| compound | space group | theory | C$_{11}$ [GPa] | C$_{12}$ [GPa] | C$_{13}$ [GPa] | C$_{33}$ [GPa] | C$_{44}$ [GPa] |
|---|---|---|---|---|---|---|---|
| PtFeP | P-62m | SevenNet-l3i5 (machine-learned potential) | -88.80 | 525.7 | 172.4 | 247.8 | 28.63 |
| GaBAsSb | R3m | PET-OMat-S (machine-learned potential) | 123.6 | 44.10 | 28.64 | 82.66 | -8.18 |